Compound	Space group	System	Method	Remark	Activation energy of diffusion with equilibrium vacancies, referenced to bulk Al [eV]
vanadium aluminum carbide	P6$_3$/mmc	calcium diffusing by the vacancy mechanism, Al-site substitutional–vacancy pair, vacancy also on the Al site	RPBE on r²SCAN geometries	the same calculation in r2SCAN missed its lab check; an upper bound; diffusion in real samples may be far faster	3.22